First-principles data

We ran transition-state theory on optB88-vdW//r2SCAN+rVV10 on the reaction HfCp(NMe2)3 → C11H22HfN3* + H* (by C-H scission; HfCp(NMe2)3 = (cyclopentadienyl)tris(dimethylamido)hafnium) at a full inhibitor layer of 1-octanethiol (bound by OctSH → C8H17S* + ½ H2; 6.1 per nm²) on pristine W(110) (cell footprint 1.48 nm², gas pressure set to 10 Pa) (remark: not checked against measurements; from a constrained structure, not a true saddle; the final products' energy is unknown; the inhibitors move aside, over an unknown barrier; with estimated vibrations) and found that its log10 of the net rate per site in s⁻¹ at 150 °C, ignoring competing reactions is -169.1, its log10 of the net rate per site in s⁻¹ at 250 °C, ignoring competing reactions is -138.1 and its log10 of the net rate per site in s⁻¹ at 350 °C, ignoring competing reactions is -117.1.
When HfI4 adsorbed on a full inhibitor layer of acetic acid (bound by AcOH + OH* → C2H3O2* + H2O; 6.7 per nm²), less one molecule per cell, on amorphous HfO2 with 6.7 OH/nm² (supercell area of 1.19 nm²) is calculated with HSE06-D3(BJ)//r2SCAN+rVV10 (remark: not checked against measurements; includes a rearrangement of the surface; one patch of a glass that a learned potential made), the energy of molecular adsorption, with negative values meaning bound is -1.88 eV.
When tricarbonyl(trimethylenemethane)ruthenium adsorbed on NH2-covered SiO2(101) in the α-cristobalite phase with an areal density of 4.9 NH2/nm² (supercell area of 1.63 nm²) is calculated with optB88-vdW//r2SCAN+rVV10 (remark: not checked against measurements; the slab has a lower form; the surface is metastable, as it has a lower form), the energy of molecular adsorption, with negative values meaning bound is -0.69 eV.
We ran r2SCAN+rVV10 on the reaction RuCpEt(CO)2 → Ru(C5H5)(CO)2* + Et* (RuCpEt(CO)2 = dicarbonyl(cyclopentadienyl)(ethyl)ruthenium) on bare TiN(100) (1.16 nm² cell) (remark: a structure isn't fully relaxed) and found that its atoms-in-molecules (AIM) charge of the reacting Ru atom at the transition state is 0.76 e and its atoms-in-molecules (AIM) charge of the reacting C atom at the transition state is -0.33 e.
When the reaction Ru(cymene)(chd) → Ru(chd)* + cymene* (Ru(cymene)(chd) = (1,3-cyclohexadiene)(p-cymene)ruthenium) on pristine Mo(110) (supercell area of 1.12 nm²) is calculated with optB88-vdW//r2SCAN+rVV10 (remark: r2SCAN+rVV10 missed its lab check on barriers; a higher saddle may lie on the way; crowded by its periodic images), the E_TS − E(separated reactants) is -2.62 eV.
We ran transition-state theory on rev-vdW-DF2//r2SCAN+rVV10 on the reaction Si(OH)(OtBu)3 → Si(OtBu)3* + OH* (Si(OH)(OtBu)3 = tris(tert-butoxy)(hydroxy)silane) on pristine Cu(111) (cell footprint 1.48 nm², gas pressure set to 10 Pa) (remark: this method missed its lab check on sticking probabilities; with estimated vibrations) and found that its log10(k/s⁻¹) from the adsorbed state at 250 °C is -1.6.
When H2 adsorbed on amorphous MoO3 with 4.1 OH per nm² (a model of molybdenum's native oxide), carrying the product of O-H* + Ru(EtCp)2 → O-Ru(EtCp)* + EtCpH (supercell area of 1.46 nm²) is calculated with transition-state theory on HSE06-D3(BJ)//r2SCAN+rVV10 (remark: not checked against measurements; one patch of a glass that a learned potential made; the reference surface relaxed to a lower form), the Arrhenius E_des for intact molecular desorption at 250 °C is 0.03 eV, the log10 of the molecular desorption rate constant in s⁻¹ at 150 °C is 12.2, the log10 of the molecular desorption rate constant in s⁻¹ at 250 °C is 12.3, the log10 of the molecular desorption rate constant in s⁻¹ at 350 °C is 12.3 and the log10 of the molecular desorption rate constant in s⁻¹ at 450 °C is 12.3.
We ran rev-vdW-DF2//r2SCAN+rVV10 on the reaction Ir(MeCp)(chd) → Ir(MeCp)* + chd* (Ir(MeCp)(chd) = (1,3-cyclohexadiene)(methylcyclopentadienyl)iridium) on pristine Ru(0001) (supercell area of 1.01 nm²) (remark: r2SCAN+rVV10 missed its lab check on barriers; crowded by its periodic images; the saddle covers only part of the step) and found that its E_TS − E(separated reactants) is -1.78 eV.
When the reaction O-[C3H9Si]* + Hf(NMe2)4 → O-Hf(NMe2)3* + [C3H9Si]NMe2 (Hf(NMe2)4 = tetrakis(dimethylamido)hafnium) at a full inhibitor layer of (dimethylamino)trimethylsilane (bound by SiMe3(NMe2) + H* → SiC3H9* + C2H7N; 3.4 per nm²), less one molecule per cell, on Si(100)-(2×1) surface with one OH and one H per dimer and all OH groups aligned on one side of the row (supercell area of 1.18 nm²) is calculated with ωB97M-V//r2SCAN+rVV10 (remark: not checked against measurements), the ΔE_rxn (separated reactants → adsorbed products) is -0.23 eV.
When Mo(C6H6)2 adsorbed on a full inhibitor layer of acetylacetone (enol) (bound by Hacac + NH2* → C5H7O2* + NH3; 3.4 per nm²), less one molecule per cell, on NH2/NH-terminated amorphous Si3N4 (4.3 NH2/nm², 4.3 NH/nm²) (supercell area of 1.16 nm²) is calculated with rev-vdW-DF2//r2SCAN+rVV10 (remark: not checked against measurements; a structure isn't fully relaxed; one patch of a glass that a learned potential made; the slab has a lower form), the energy of molecular adsorption, with negative values meaning bound is -0.62 eV.
We ran r2SCAN+rVV10 on tricarbonyl(1,3-cyclohexadiene)ruthenium adsorbed on clean c-TaN(100), distorted (supercell area of 1.54 nm²) (remark: a structure isn't fully relaxed; the ideal slab's distortion is peculiar to this cell) and found that its shortest adsorbate–surface C–Ta distance (C of the adsorbate, Ta of the surface) is 2.04 Å, its shortest adsorbate–surface O–Ta distance (O of the adsorbate, Ta of the surface) is 2.12 Å, its maximum fractional increase in the molecule's C-O bond length upon adsorption is 12 % and its q_Bader of the adsorbed molecule is -2.31 e.
We ran HSE06-D3(BJ)//r2SCAN+rVV10 on the reaction [C2H3O2]* + MoCl5 → Cl* + [C2H3O2]MoCl4 at a full inhibitor layer of acetic acid (bound by AcOH + OH* → C2H3O2* + H2O; 3.4 per nm²), less one molecule per cell, on amorphous WO3 with 4.1 OH/nm² (model of the native oxide on W) (supercell area of 1.46 nm²) (remark: not checked against measurements; from a constrained structure, not a true saddle; one patch of a glass that a learned potential made) and found that its E_TS − E(separated reactants) is 0.24 eV and its E_a from the adsorbed state is 1.45 eV.
We ran transition-state theory on rev-vdW-DF2//r2SCAN+rVV10 on the reaction N-H* + MoCl5 → N-MoCl4* + HCl on a-Si2N2O with mixed termination (1.7 NH2 + 3.4 OH + 3.4 NH per nm²) (cell footprint 1.18 nm², gas pressure set to 10 Pa) (remark: this method missed its lab check on sticking probabilities; includes a surface proton's move; its edge-sharing tetrahedra may be unusually reactive; one patch of a glass that a learned potential made; the slab has a lower form; with estimated vibrations) and found that its Arrhenius activation energy of the reaction from the adsorbed state at 250 °C is 0.80 eV and its log10(k/s⁻¹) from the adsorbed state at 250 °C is 5.1.
We ran r2SCAN+rVV10 on the reaction O-H* + HfCl4 → O-HfCl3* + HCl at a full inhibitor layer of bis(dimethylamino)dimethylsilane (bound by SiMe2(NMe2)2 + H* → SiC4H12N* + C2H7N; 1.4 per nm²), less one molecule per cell, on Cu2O(100) with a bridging OH density of 5.6 nm⁻², as a model of the native oxide on Cu (supercell area of 1.43 nm²) (remark: not checked against measurements; from a constrained structure, not a true saddle; the true top may be higher) and found that its E_TS − E(separated reactants) is -1.25 eV, its E_a from the adsorbed state is 0.66 eV and its ΔE_TS, inhibited minus uninhibited surface, each at its best site is -0.33 eV.
When H2 adsorbed on a full inhibitor layer of pyridine (bound by pyridine → C5H4N* + H*; 3.8 per nm²) on bare C54-TiSi2(001) (1.57 nm² cell) is calculated with optB88-vdW//r2SCAN+rVV10 (remark: r2SCAN+rVV10 missed its lab check on layers' densities and losses; the slab has a lower form), the energy of molecular adsorption, with negative values meaning bound is -0.10 eV.